When an O atom (bonded to 1 Ga and 3 Zn; 3.29 Å from the defect) at interstitial H (charge -1; as a hydroxyl; nearest metals Ga at 2.2 Å, Ga at 2.3 Å, Ga at 2.6 Å, Zn at 2.7 Å and Ga at 2.8 Å) in a-InGaZnO$_{4}$ model prepared by cooling at 270 K/ps is calculated with DFT (r2SCAN) (remark: not checked against measurements; a learned potential made the glass; metals trap two of the electrons, and in HSE06 such forms are almost never as stable as charge +1; includes a lasting rearrangement of the glass; without the cell's charged background, about 0.2 eV higher per unit of positive charge; with the core hole its sign may differ), the initial-state O 1s binding-energy shift (relative to its element's mean in the defect-free film) is 0.35 eV and the initial-state O 1s binding-energy shift (relative to the same atom without the defect) is 0.37 eV.

We ran DFT (r2SCAN) on an O atom (bonded to 2 In and 1 Ga; 2.92 Å from the defect) at interstitial H (charge -1; as H on metal; nearest metals Ga at 1.7 Å, In at 2.0 Å, In at 2.7 Å, Ga at 3.0 Å and In at 3.6 Å) in amorphous InGaO_x (In/Ga = 1/1) (remark: not checked against measurements; a learned potential made the glass; usually not the lowest form at this charge; without the cell's charged background, about 0.2 eV higher per unit of positive charge; with the core hole its sign may differ) and found that its initial-state O 1s binding-energy shift (relative to its element's mean in the defect-free film) is -0.80 eV and its initial-state O 1s binding-energy shift (relative to the same atom without the defect) is -0.25 eV.

We ran DFT (r2SCAN) on an O atom (bonded to 1 In and 2 Ga; 3.17 Å from the defect) at interstitial H (charge -1; as H on metal; nearest metals Zn at 1.7 Å, In at 1.8 Å, Ga at 2.8 Å, In at 3.2 Å and Zn at 3.2 Å) in amorphous oxide with a metal composition of In:Ga:Zn = 1:3:2 (remark: not checked against measurements; a learned potential made the glass; the structure isn't a minimum in HSE06; usually not the lowest form at this charge; without the cell's charged background, about 0.2 eV higher per unit of positive charge; with the core hole its sign may differ) and found that its initial-state O 1s binding-energy shift (relative to its element's mean in the defect-free film) is -0.05 eV and its initial-state O 1s binding-energy shift (relative to the same atom without the defect) is 0.04 eV.

We ran DFT (r2SCAN) on an O atom (bonded to 2 In and 1 Zn; 3.77 Å from the defect) at interstitial H (charge -1; as a hydroxyl; nearest metals In at 2.4 Å, In at 2.4 Å, In at 2.5 Å, In at 2.9 Å and Ga at 3.0 Å) in amorphous oxide with a metal composition of In:Ga:Zn = 4:1:1 (remark: not checked against measurements; a learned potential made the glass; metals trap two of the electrons, and in HSE06 such forms are almost never as stable as charge +1; includes a lasting rearrangement of the glass; without the cell's charged background, about 0.2 eV higher per unit of positive charge; with the core hole its sign may differ) and found that its initial-state O 1s binding-energy shift (relative to its element's mean in the defect-free film) is -0.61 eV and its initial-state O 1s binding-energy shift (relative to the same atom without the defect) is -0.01 eV.

When an O atom (bonded to 4 In; 3.46 Å from the defect) at interstitial H (charge +1; as a hydroxyl; nearest metals In at 2.5 Å, In at 2.5 Å, In at 2.7 Å, In at 2.8 Å and In at 2.9 Å) in In$_{2}$O$_{3}$ (amorphous) is calculated with DFT (r2SCAN) (remark: not checked against measurements; a learned potential made the glass; without the cell's charged background, about 0.2 eV higher per unit of positive charge; with the core hole its sign may differ), the initial-state O 1s binding-energy shift (relative to its element's mean in the defect-free film) is 0.39 eV and the initial-state O 1s binding-energy shift (relative to the same atom without the defect) is 0.06 eV.

When an O atom (bonded to 2 In and 2 Zn; 3.17 Å from the defect) at an O vacancy (charge 0; the missing O was bonded to 1 In, 2 Ga and 1 Zn; nearest metals Ga at 1.6 Å, In at 1.6 Å, Zn at 1.9 Å, Ga at 3.2 Å and Ga at 3.2 Å) in amorphous In-Ga-Zn oxide (In:Ga:Zn = 1:2:1) is calculated with DFT (r2SCAN) (remark: not checked against measurements; a learned potential made the glass; includes a lasting rearrangement of the glass; with the core hole its sign may differ), the initial-state O 1s binding-energy shift (relative to its element's mean in the defect-free film) is -0.14 eV and the initial-state O 1s binding-energy shift (relative to the same atom without the defect) is -0.17 eV.

When an O atom (bonded to 1 Ga and 3 Zn; 3.84 Å from the defect) at an O vacancy holding one H (charge -1; as H on metal; the missing O was bonded to 1 Ga and 3 Zn; nearest metals Zn at 1.4 Å, Zn at 1.4 Å, Zn at 1.6 Å, Zn at 3.4 Å and Zn at 3.4 Å) in amorphous oxide with a metal composition of In:Ga:Zn = 1:3:6 is calculated with DFT (r2SCAN) (remark: not checked against measurements; a learned potential made the glass; metals trap two of the electrons, and in HSE06 such forms are almost never as stable as charge +1; without the cell's charged background, about 0.2 eV higher per unit of positive charge; with the core hole its sign may differ), the initial-state O 1s binding-energy shift (relative to its element's mean in the defect-free film) is 0.17 eV and the initial-state O 1s binding-energy shift (relative to the same atom without the defect) is 0.04 eV.

We ran DFT (r2SCAN) on an O atom (bonded to 1 In and 3 Zn; 3.58 Å from the defect) at an O vacancy (charge +2; the missing O was bonded to 2 In and 2 Zn; nearest metals In at 2.1 Å, Zn at 2.6 Å, Zn at 2.6 Å, In at 2.7 Å and Zn at 3.2 Å) in amorphous InZnO_x (In/Zn = 1/3) (remark: not checked against measurements; a learned potential made the glass; includes a lasting rearrangement of the glass; without the cell's charged background, about 0.2 eV higher per unit of positive charge; with the core hole its sign may differ) and found that its initial-state O 1s binding-energy shift (relative to its element's mean in the defect-free film) is 0.06 eV and its initial-state O 1s binding-energy shift (relative to the same atom without the defect) is -0.38 eV.

When an O atom (bonded to 1 Ga and 2 Zn; to 1 Ga and 3 Zn without the defect; 2.83 Å from the defect) at an O vacancy holding two H (charge 0; as two H on metals; the missing O was bonded to 1 In, 1 Ga and 2 Zn; nearest metals Zn at 2.0 Å, Zn at 2.0 Å, Ga at 2.5 Å, In at 2.8 Å and Zn at 3.1 Å) in amorphous oxide with a metal composition of In:Ga:Zn = 2:1:2 is calculated with DFT (r2SCAN) (remark: not checked against measurements; a learned potential made the glass; includes a lasting rearrangement of the glass; with the core hole its sign may differ), the initial-state O 1s binding-energy shift (relative to its element's mean in the defect-free film) is -0.67 eV and the initial-state O 1s binding-energy shift (relative to the same atom without the defect) is -0.23 eV.

We ran DFT (r2SCAN) on an O atom (bonded to 2 In and 2 Zn; 3.24 Å from the defect) at interstitial H (charge +1; as a hydroxyl; nearest metals Zn at 2.3 Å, Zn at 2.5 Å, Ga at 2.5 Å, In at 2.9 Å and Ga at 3.0 Å) in amorphous In-Ga-Zn oxide (In:Ga:Zn = 1:1:2) (remark: not checked against measurements; a learned potential made the glass; without the cell's charged background, about 0.2 eV higher per unit of positive charge; with the core hole its sign may differ) and found that its initial-state O 1s binding-energy shift (relative to its element's mean in the defect-free film) is 0.11 eV and its initial-state O 1s binding-energy shift (relative to the same atom without the defect) is 0.22 eV.

We ran DFT (r2SCAN) on an O atom (bonded to 4 In and 1 Ga; 2.63 Å from the defect) at interstitial H (charge -1; as H on metal; nearest metals Ga at 1.7 Å, In at 1.7 Å, Ga at 2.6 Å, In at 2.9 Å and In at 3.4 Å) in amorphous In-Ga oxide (In:Ga = 3:1) (remark: not checked against measurements; a learned potential made the glass; usually not the lowest form at this charge; includes a lasting rearrangement of the glass; without the cell's charged background, about 0.2 eV higher per unit of positive charge; with the core hole its sign may differ) and found that its initial-state O 1s binding-energy shift (relative to its element's mean in the defect-free film) is 0.17 eV and its initial-state O 1s binding-energy shift (relative to the same atom without the defect) is 0.12 eV.

We ran DFT (r2SCAN) on an O atom (bonded to 2 In and 2 Zn; 2.72 Å from the defect) at interstitial H (charge +1; as a hydroxyl; nearest metals Zn at 2.3 Å, Zn at 2.4 Å, Zn at 2.4 Å, In at 2.5 Å and Ga at 3.0 Å) in amorphous oxide with a metal composition of In:Ga:Zn = 4:2:3 (remark: not checked against measurements; a learned potential made the glass; without the cell's charged background, about 0.2 eV higher per unit of positive charge; with the core hole its sign may differ) and found that its initial-state O 1s binding-energy shift (relative to its element's mean in the defect-free film) is 0.55 eV and its initial-state O 1s binding-energy shift (relative to the same atom without the defect) is 0.05 eV.

We ran DFT (r2SCAN) on an O atom (of a hydroxyl; neighbours Zn at 1.91 Å (which has 4 O), Ga at 1.98 Å (5 O), Zn at 2.46 Å (5 O); H at 0.995 Å; 1.0 Å from the defect) at interstitial H (charge -1; as a hydroxyl; nearest metals Zn at 2.3 Å, Zn at 2.4 Å, Ga at 2.7 Å, Zn at 2.7 Å and Ga at 2.7 Å) in amorphous In-Ga-Zn oxide (In:Ga:Zn = 2:2:1) (remark: not checked against measurements; a learned potential made the glass; the structure isn't a minimum in HSE06; metals trap two of the electrons, and in HSE06 such forms are almost never as stable as charge +1; without the cell's charged background, about 0.2 eV higher per unit of positive charge; with the core hole its sign may differ) and found that its initial-state O 1s binding-energy shift (relative to its element's mean in the defect-free film) is -0.02 eV and its initial-state O 1s binding-energy shift (relative to the same atom without the defect) is 0.32 eV.

We ran DFT (r2SCAN) on an O atom (bonded to 3 Ga; 2.81 Å from the defect) at interstitial H (charge -1; as H on metal; nearest metals Ga at 1.6 Å, Ga at 2.4 Å, Ga at 2.6 Å, Ga at 2.9 Å and Ga at 2.9 Å) in amorphous Ga2O3 (remark: not checked against measurements; a learned potential made the glass; the structure isn't a minimum in HSE06; usually not the lowest form at this charge; without the cell's charged background, about 0.2 eV higher per unit of positive charge; with the core hole its sign may differ) and found that its initial-state O 1s binding-energy shift (relative to its element's mean in the defect-free film) is 0.17 eV and its initial-state O 1s binding-energy shift (relative to the same atom without the defect) is 0.07 eV.

We ran DFT (r2SCAN) on an O atom (neighbours Zn at 1.88 Å (which has 4 O), Zn at 1.91 Å (4 O), Zn at 1.95 Å (5 O); 2.32 Å from the defect) at an O vacancy (charge 0; the missing O was bonded to 2 Ga and 2 Zn; nearest metals Ga at 1.4 Å, Ga at 1.6 Å, Zn at 2.1 Å, Zn at 2.6 Å and Ga at 3.4 Å) in amorphous Ga-Zn oxide (Ga:Zn = 2:1) (remark: not checked against measurements; a learned potential made the glass; with the core hole its sign may differ) and found that its initial-state O 1s binding-energy shift (relative to its element's mean in the defect-free film) is -0.97 eV and its initial-state O 1s binding-energy shift (relative to the same atom without the defect) is -0.34 eV.

When an O atom (bonded to 1 In and 3 Ga; 2.96 Å from the defect) at interstitial H (charge -1; as a hydroxyl; nearest metals Ga at 2.5 Å, In at 2.5 Å, Ga at 2.5 Å, Ga at 2.8 Å and In at 2.9 Å) in amorphous InGaO_x (In/Ga = 1/5) is calculated with DFT (r2SCAN) (remark: not checked against measurements; a learned potential made the glass; metals trap two of the electrons, and in HSE06 such forms are almost never as stable as charge +1; without the cell's charged background, about 0.2 eV higher per unit of positive charge; with the core hole its sign may differ), the initial-state O 1s binding-energy shift (relative to its element's mean in the defect-free film) is -0.48 eV and the initial-state O 1s binding-energy shift (relative to the same atom without the defect) is -0.12 eV.